First-principles data

compound	case	method	remark	Si 2p3/2 binding energy shift with respect to Si bound to 2 N and 2 C in gas-phase bis(dimethylamino)dimethylsilane [eV]
α-cristobalite SiO2(101) with 4.9 Q³ silanols/nm²	Si atom (in C5H13OSi; bonded to O and 2 C, and to O of the surface) of the adsorbed product of the step O-SiMe2(NMe2)* + iPrOH → O-SiMe2(OiPr)* + HNMe2 (earlier: SiMe2(NMe2)2 binds at O-H and loses NMe2 as HNMe2), adsorbed at an areal density of 0.61/nm²	PBEsol ΔSCF on r2SCAN+rVV10 geometries	not checked against measurements; the product may have lower forms	1.56